Simulation summary

| Compound | Space group | System | Functional | Remark | Surface energy [J/m²] |
|---|---|---|---|---|---|
| SrCaAg | C2/m | (001) surface, 21.7 Å film | MS-PBEl | doubtful: it includes the strain energy of another functional's geometry | 0.5 |
| AgF2H | R-3m, no. 166 | (11-20) surface, 9.2 Å film | DFT (PBEsol) | - | 0.2 |
| AlAu2LaZn | I-4m2, no. 119 | (100) surface, 8.4 Å film | r2SCAN meta-GGA | - | 1.2 |
| AlGa4Sb5 | I-4, no. 82 | (100) surface, 9.7 Å film | DFT (PBEsol) | - | 0.7 |
| CsPdTe | C2/m, no. 12 | (010) surface, 6.9 Å film | HSE06 hybrid DFT | doubtful: it includes the strain energy of another functional's geometry | 0.5 |
| CSbTi2 | P63/mmc, no. 194 | (10-10) surface, 5.6 Å film | r2SCAN meta-GGA | - | 2.2 |
| AlAs3Ga3P | P3m1, no. 156 | (11-20) surface, 9.9 Å film | r2SCAN meta-GGA | - | 0.7 |
| LaRhSn2 | Cmcm, no. 63 | (100) surface, 6.8 Å film | HSE12s | doubtful: it includes the strain energy of another functional's geometry | 1.2 |
| Ga2Pd7Sc | I4/mmm, no. 139 | (100) surface, 4.0 Å film | HSE06 hybrid DFT | doubtful: it includes the strain energy of another functional's geometry | 1.5 |
| RbLiCl2 | Cmcm | (100) surface, 10.2 Å film | DFT-LDA | doubtful: it includes the strain energy of another functional's geometry | 0.4 |
| CoRhSe4Ti | Cm, no. 8 | (010) surface, 5.2 Å film | HSE06 hybrid DFT | doubtful: it includes the strain energy of another functional's geometry | 0.7 |
| CrZnZr2 | P4/mmm, no. 123 | (110) surface, 9.2 Å film | r²SCAN+rVV10 | doubtful: the reference from which the result counts may be unsound | 1.6 |
| Ir2Si2Sr | P4/nmm, no. 129 | (100) surface, 8.3 Å film | BLYP | doubtful: it includes the strain energy of another functional's geometry | 0.9 |
| GeSiTiZr | Pm, no. 6 | (010) surface, 9.2 Å film | r2SCAN meta-GGA | - | 1.7 |
| Ca2Ni2Zn | Immm, no. 71 | (100) surface, 8.2 Å film | HSE03 | doubtful: it includes the strain energy of another functional's geometry | 0.9 |
| InRu2Y3 | P4/mmm, no. 123 | (110) surface, 9.7 Å film | r2SCAN meta-GGA | - | 1.4 |